Calculated properties

A Ga atom (bonded to 4 O; 2.53 Å from the defect) at interstitial H (charge +1; as a hydroxyl; nearest metals Ga at 2.5 Å, Ga at 2.6 Å, Ga at 3.1 Å, Ga at 3.4 Å and Ga at 3.5 Å) in a-Ga-Zn-O (cation ratio Ga:Zn = 5:1) was studied in LAK on r2SCAN geometries (remark: such values missed their lab check; a learned potential made the glass), where its ⁷¹Ga QCC (C_Q) equals -18.8 MHz.

wurtzite Al0.75Sc0.25N with 2.08% of the anions replaced by P (no applied stress, one quasirandom Al36Sc12PN47 supercell, single-domain homogeneous reversal by way of the h-BN-type structure) was studied in DFT-PBEsol (remark: the same calculation in r2SCAN+rVV10 missed its lab check; real films switch at far lower fields), where its forward-switching intrinsic E_c, from the steepest gradient of the energy–polarization path equals 15.2 MV/cm and its backward-switching intrinsic E_c, from the steepest gradient of the energy–polarization path equals 14.7 MV/cm.

Within optB88-vdW//rev-vdW-DF2, SiCl adsorbed on Si-terminated TaSi2(10-12) precovered with 11.8 Si per nm² (1.53 nm² cell) (remark: the same calculation in rev-vdW-DF2 missed its lab check on clean surfaces; the surface itself rearranges; the layer rearranges into a higher form than its reference, and a lower one may exist) is found to have a ΔE_form with SiH4, HCl and H2 gases as the energy reference of -1.38 eV and a weakening of adsorption relative to the clean surface (positive if weaker) of 0.09 eV.

S-site Ta in free-standing 2H-WS2 single layer was studied in hybrid DFT (HSE06) (remark: not checked against measurements), where its formation energy of the neutral defect with respect to body-centered cubic tantalum and α-sulfur equals 5.32 eV.

Within PW6B95-D3(BJ)//ωB97X-D3(BJ), the prereaction complex for the ligand exchange ReF6(g) + AlH(CH3)2(g) → ReHF5(g) + Al(CH3)2F(g) (calculated as a doublet) (remark: not checked against measurements; strong spin-orbit coupling is left out) is found to have a ΔH_298 with respect to the isolated reactants of -25.5 kJ/mol.

Within harmonic transition-state theory on optB88-vdW//rev-vdW-DF2, the reaction Ni(dmap)2* → Ni(dmap)* + dmap* on Al/Ni-terminated NiAl(110) precovered with 21.9 Ni per nm² (1.64 nm² cell, dmap: 1-dimethylamino-2-propoxide) (remark: the same calculation in rev-vdW-DF2 missed its lab check on clean surfaces' barriers; the program warned about an electronic state; DFT didn't follow the whole path; may be too fast, as any rise to the separated fragments isn't counted) is found to have a log10(k_f/s⁻¹) at 200 °C of 9.9, a log10(k_f/s⁻¹) at 300 °C of 10.5, a log10(k_f/s⁻¹) at 400 °C of 10.9 and a reactive sticking coefficient at 300 °C (log10) of 0.0.

Within TASK, an O vacancy near the SiO2/Al0.25Ga0.75N interface, polar faces of Al0.25Ga0.75N (a-SiO2, 2.6 Å from interface 1 on metal-polar Al0.25Ga0.75N(0001), site with 2 Si neighbours) (remark: one site in one model; the same calculation in HSE06 missed its lab check) is found to have a trap energy E_T − E_V for the +2/0 transition, with respect to the Al0.25Ga0.75N valence band of 1.08 eV.

polar orthorhombic (Pca21) Hf0.5Zr0.5O2 with Ba on 3.12% of the cation sites and compensating vacancies on 1.56% of the O sites ((111) film at -1% biaxial strain, one quasi-random Zr16Hf15BaO63 cell, uniform polarization reversal with the polar and spacer layers swapping roles) was studied in DFT (r2SCAN) (remark: the same calculation in r2SCAN+rVV10 missed its lab check; real films switch at far lower fields), where its forward-switching intrinsic E_c, from the steepest gradient of the energy–polarization path equals 10.6 MV/cm and its backward-switching intrinsic E_c, from the steepest gradient of the energy–polarization path equals 7.7 MV/cm.

Within LAK on r2SCAN geometries, an O vacancy holding one H (charge 0; as H on metal; the missing O was bonded to 3 Ga; nearest metals Ga at 1.6 Å, Ga at 1.9 Å, Ga at 2.3 Å, In at 3.3 Å and In at 3.7 Å) in a-In-Ga-O (cation ratio In:Ga = 1:2) (remark: not checked against measurements; a learned potential made the glass; it may ionize in a larger cell; this form is never the stable one in HSE06) is found to have an overall ESR hyperfine broadening from In, Ga and H nuclei (standard deviation σ) of 80.2 mT, an rms width of the whole ESR spectrum from In, Ga and H hyperfine coupling with the dominant nucleus omitted of 30.2 mT and a fractional spin participation ratio in a supercell of approximately 180 atoms of 0.041.

Within transition-state theory with Eckart tunneling on PW6B95-D3(BJ)//ωB97X-D3(BJ), the gas-phase ligand exchange Ru(CH2CHCH2)2(cod) + SiH3N(CH3)2 → Ru(CH2CHCH2)(N(CH3)2)(cod) + SiH3CH2CHCH2 (cod: 1,5-cyclooctadiene) (remark: not checked against measurements; part of the path wasn't followed, so the barrier may be higher) is found to have a log10(k_∞/cm³ molecule⁻¹ s⁻¹) at 100 °C of -41.8, a log10(k_∞/cm³ molecule⁻¹ s⁻¹) at 200 °C of -36.5, a log10(k_∞/cm³ molecule⁻¹ s⁻¹) at 300 °C of -33.1 and a log10(k_∞/cm³ molecule⁻¹ s⁻¹) at 400 °C of -30.6.

Within HSE06 ΔSCF on r2SCAN geometries, Ga replacing Hf next to an O vacancy defect (Ga(Hf)–v(O)) in ordered Hf0.5Zr0.5O2 [Pc] (polar orthorhombic phase, Hf and Zr in alternate (001) planes, charge -3, on the O site with 2 Hf at 2.04 to 2.14 Å and 1 Zr at 2.17 Å, atom: Ga with 2 O at 1.99 to 2.05 Å, 1 Hf at 2.81 Å and 1 Zr at 2.90 Å, part of the defect) (remark: such values missed their lab check, which had only other elements) is found to have a Ga 2p core-level binding energy shift relative to substitutional Ga on the Hf site in charge state -1 of -1.75 eV.

gaseous Ru(CO)(NH3) (name: ammine(carbonyl)ruthenium) was studied in G0W0@ωB97X-D3(BJ)//ωB97X-D3(BJ) (remark: not checked against measurements), where its negative of the energy of occupied level 13 relative to vacuum, counted from the highest, degenerate levels grouped equals 32.4 eV.

Ir replacing In (Ir(In)) in c-In2O3 (charge +3, spin 3/2, on the In site with 6 O at a mean 2.18 Å, about S6 symmetry, nucleus: O with 1 Ir at 1.93 Å and 3 In at 2.27 to 2.38 Å, 1.93 Å from the atom with the most spin, mean of 6 alike) was studied in r2SCAN on HSE06 geometries, where its e²qQ/h for ¹⁷O equals -4.39 MHz and its atomic spin population (Voronoi partitioning) equals 0.167 electrons.

Within ωB97M-V/SMD//B3LYP-D4, the first transition state in the aqueous cleavage of the Ge-O bond of Ge(OH)3-OGe(OH)3 (a cluster model of GeO2) by acid hydrolysis with H3O⁺ (4 further explicit waters, etchant at 1 mol/L, associative path; at this point: Ge-O forms) is found to have a WBI(Ge–O_leaving) of 0.73, an IAO-derived charge of the germanium center of 1.76 e, a partial charge on the leaving oxygen from intrinsic atomic orbital analysis of -0.93 e and a WBI of the forming Ge–O bond of 0.17.

Within BEEF-vdW on rev-vdW-DF2 geometries, an ordered monolayer of the phosphonic acid C7H9O3P (R-PO(OH)2 → RPO3H* + H*, R = benzyl, H* on a surface anion) on bare monoclinic HfO2(-111) (2.29 molecules per nm², 1 per cell) (remark: this kind of calculation missed its lab check; such changes were mostly too negative; protons moved, so the layer isn't quite the equation's product) is found to have a surface-dipole contribution to the work function change on coating (vacuum-level step, no band bending) of -0.82 eV.

Ag replacing La (Ag(La)) in bixbyite La2O3 (Wyckoff position 24d, coordinated by 6 O at an average distance of 2.45 Å) was studied in G₀W₀@r2SCAN + r2SCAN relaxation energies (remark: less sure for a partly filled d or f shell; r2SCAN misplaces the host's 4f levels; a charge may not be stable; the host's gap may be too narrow; not converged with the cell's size; not checked against measurements), where its (-1/0) level relative to the valence band maximum equals 1.71 eV and its (-2/-1) level relative to the valence band maximum equals 1.80 eV.